DFT results

When Cu4LiI5 (R-3m) is calculated with PET-OMat-S (machine-learned potential), the lowest zone-centre optic mode frequency (negative when imaginary) is -31.43 cm-1.
We ran r2SCAN on RuPt2Al4 (R-3m) (+2% uniaxial strain along [0001], other dimensions held) and found that its calculated band-gap energy is 0.00 eV.
We ran PBEsol on V3Cu (Pm-3n) and found that its density of states within about 0.2 eV of the Fermi energy is 1.616 states/eV per atom, its spin polarisation in the vicinity of the Fermi level is 13.54 %, its polycrystalline shear modulus in the Voigt-Reuss-Hill approximation is 82.65 GPa, its Hill Young's modulus EH is 217.8 GPa, its elastic modulus C11 is 352.1 GPa and its elastic modulus C12 is 122.2 GPa.
When Mg2ScAg (F-43m) is calculated with AM05+SOC, the ΔHf is -0.15 eV atom⁻¹.
We ran HSEsol on AgCuHgSiTe4 (I-4) and found that its V/N is 28.7 A^3/atom.
When Ni2CuAl3 (Cmmm) is calculated with EAM (force field), the V/N is 13.5 A^3/atom.
When BaMgZn2Ga2 (P-3m1) is calculated with OFR2, the V/N is 21.4 A^3/atom.
When ordered Mg0.25Cd0.5Zn0.25Se (R3m) (same cell size and shape as MgCd2ZnS4) is calculated with HSE06, the calculated minimum vertical band gap is 2.229 eV.
We ran r2SCAN on ordered Ba0.5Sr0.5AgAs (P-3m1) and found that its elastic modulus C33 is 70.69 GPa, its elastic modulus C44 is 29.69 GPa, its ν (Hill average) is 0.235, its polycrystalline longitudinal sound velocity is 3.985 km/s, its S-wave velocity of the polycrystalline material is 2.344 km/s and its Debye temperature from elastic constants is 260.0 K.
When ScMgPd6 (P4/mmm) is calculated with PET-MAD-S 1.6 (machine-learned potential), the V/N is 15.5 A^3/atom.
When GaGeSb (P-3m1) is calculated with r2SCAN, the ΔHf is -0.07 eV atom⁻¹.
When SnPt2S2TeSe3 (Cm) is calculated with r2SCAN+D3(BJ), the V/N is 22.8 A^3/atom.
When Mo2Ir (P-6m2) is calculated with r2SCAN (remark: without LO-TO splitting), the top zone-centre optical mode is 263 cm-1.
We ran r2SCAN on Ti3NbN4 (I4/mmm) and found that its lattice parameter along the a axis is 4.287 angstrom, its unit-cell edge length c is 8.551 angstrom, its ρ is 6.182 g/cm³ and its average distance from each atom to its closest neighbor is 2.121 angstrom.
We ran optPBE-vdW on TaZrV2N4 (Pmm2) and found that its ΔHf is -1.26 eV atom⁻¹.
We ran CAM-B3LYP on ordered GaP0.5As0.25Sb0.25 (P3m1) and found that its V/N is 23.0 A^3/atom.